Simulation summary

PBEsol run on perovskite BaZrO3 with 2 Ta for Zr and 1 Ba vacancy in 8 formula units, lowest arrangement found, stress-free, space group R-3m, pseudocubic axes a ≤ b ≤ c (remark: not checked against measurements) finished: unit-cell edge length a = 4.138 Å, b-axis lattice constant = 4.138 Å, lattice parameter c = 4.138 Å, formula unit volume V_fu = 70.85 Å3, average cation–anion–cation bond angle between linked octahedra = 174.8 deg, greatest deviation of any interaxial angle from 90° = 0.2 deg
DD-PBE0 on HSE06 geometries run on GaN, O–vacancy complex (O_N–V_N), charge state +1, total spin 1/2, point group approx. Cs finished: integrated spin density summed over all Ga sites = 0.64 electrons, integrated spin density summed over all N sites = 0.29 electrons, integrated spin density summed over all O sites = 0.07 electrons
HSE06 run on zinc-blende GaSb (F-43m), vanadium (V, which isn't a vacancy) on Ga's site, in its lowest form at each charge (remark: not checked against measurements) finished: elastic dipole P at charge 0, with P_ij = P δ_ij (positive for expansion of the host) = 1.1 eV
rev-vdW-DF2//r2SCAN+rVV10 run on WF6 on AlN(10-10) with full OH coverage of the top Al atoms and full H coverage of the top N atoms (one per atom), coverage 1.08 per nm², reacted: WOF6 (with O from the surface, on Al) (remark: not checked against measurements; the surface is metastable, as it has a lower form; other products may be lower) finished: reactive chemisorption energy, gas-phase reference (negative = exothermic) = -1.16 eV
optB88-vdW on rev-vdW-DF2 geometries run on bare CoSi2(111), ending in a Si-Co-Si trilayer, ordered monolayer of the thiol C4H10S (R-SH → RS* + ½ H2, R = butyl), coverage 3.28 molecules nm⁻², 2 per surface cell (remark: not checked against measurements) finished: monolayer formation energy per molecule from the uncoated substrate and the vapor (negative values favorable) = -1.70 eV
RPBE//r2SCAN+rVV10 run on initially bare ZrN(100), after replacing 1.2 N per nm² by 2 O each, removal of one surface atom as NO(g), 0.84 nm² cell (remark: not checked against measurements; an upper bound) finished: lowest-energy removal cost among the sites examined, any ligands taken off the surface = 7.21 eV
PBEsol run on Co (P63/mmc), in tension along [2-1-13], other stresses relaxed (remark: past the first instability in PBEsol) finished: magnetic moment per 2-atom cell at 8.8% tensile strain = 3.24 Bohr magnetons, magnetic moment per 2-atom cell at 10% tensile strain = 3.25 Bohr magnetons, magnetic moment per 2-atom cell at 10.6% tensile strain = 3.25 Bohr magnetons, magnetic moment per 2-atom cell at 11.2% tensile strain = 3.26 Bohr magnetons, magnetic moment per 2-atom cell at 11.9% tensile strain = 3.26 Bohr magnetons, magnetic moment per 2-atom cell at 12.5% tensile strain = 3.26 Bohr magnetons
r2SCAN with semicore states run on a-InGaZnO (In:Ga:Zn = 1:4:1), O atom (bonded to 1 In and 2 Ga at 1.84 to 2.15 Å), quenched structure 4, no defects (remark: such values missed their lab check; a learned potential made the glass) finished: nuclear quadrupole coupling constant C_Q of ¹⁷O = 5.76 MHz
PBE0-D3(BJ)//ωB97X-D3(BJ) run on bimolecular gas-phase addition step HF + RuOF4 → Ru(OH)F5 (remark: not checked against measurements; spin-contaminated) finished: 298 K activation enthalpy for the triplet channel measured from the separated-reactant asymptote = 106.2 kJ/mol
LAK on r2SCAN geometries run on a-InGaZnO (In:Ga:Zn = 2:1:3), O atom (bonded to 1 In, 1 Ga and 1 Zn; 2.68 Å from the defect) at interstitial H (charge +1; as a hydroxyl; nearest metals Zn at 2.3 Å, Ga at 2.5 Å, Ga at 2.6 Å, In at 2.6 Å and In at 2.9 Å) (remark: such values missed their lab check; a learned potential made the glass) finished: nuclear quadrupole coupling constant C_Q of ¹⁷O = 3.80 MHz
RPBE on rescaled rev-vdW-DF2 geometries run on Ag in place of one Ta atom 0.6 Å below the N-terminated ε-TaN(10-11) surface, Ag relaxes off the site (remark: the same calculation in rev-vdW-DF2 missed its lab check on pure metals; metastable, as the impurity lies lower away from the site) finished: substitution energy E_sub (Ag on the Ta site, elemental solid reference states) = 1.96 eV
RPBE//rev-vdW-DF2 run on HCOOH* dissociating to HCO* + OH* on Rh(111) carrying 1.9 preadsorbed (EtCp) per square nanometre, lateral cell area: 1.57 nm² finished: reverse barrier referenced to the products adsorbed separately = 0.13 eV